Simulation summary

LDA run on CaGeO3 [C2/c], (001) surface, 8.0 Å film (remark: doubtful: it includes the strain energy of another functional's geometry) finished: surface formation energy = 1.17 J/m^2
GGA-PBEsol run on V9W [No. 11], (010) surface, t_film = 8.4 Å finished: surface formation energy = 2.77 J/m^2
LDA run on KFeCl4 [P21/c], (001) surface, 14.6 Å film (remark: doubtful: it includes the strain energy of another functional's geometry) finished: surface formation energy = 0.11 J/m^2
HISS run on HfPdNiAl [No. 164], (11-20) surface, t_film = 10.4 Å (remark: doubtful: it includes the strain energy of another functional's geometry) finished: surface formation energy = 2.10 J/m^2